[DFT-r2SCAN] rhombohedral RuCo₂NiSi₈ in R3m, uniaxially strained by -3% along [112̄0]: lattice constant a = 3.799 Å, lattice constant c = 38.54 Å, density = 5.326 g/cm³, mean distance to the nearest neighbour = 2.289 Å, shortest distance from Si to its first shell of neighbours = 2.233 Å, longest distance from Si to its first shell of neighbours = 2.828 Å
[DFT-PBE] monoclinic ordered InP₀.₅As₀.₅ in Cm: lattice constant a = 14.24 Å, lattice constant b = 4.292 Å, lattice constant c = 7.440 Å, density = 4.978 g/cm³, mean distance to the nearest neighbour = 2.607 Å, β of the conventional cell = 100.0 °